Calculated properties

Compound	System	Method	Partial charge per NH2 group (Hirshfeld) [e]	Hirshfeld charge on each C atom that bears no H [e]	Partial charge per CH group (Hirshfeld) [e]	Spin population on each NH2 group (Hirshfeld)	Hirshfeld spin population on each C atom that bears no H	Spin population on each CH group (Hirshfeld)
gaseous 1,4-C6H4(NH2)2⁺	doublet, cation of: 1,4-diaminobenzene	ωB97X-D3(BJ)	0.27	0.10	0.07	0.22	0.15	0.06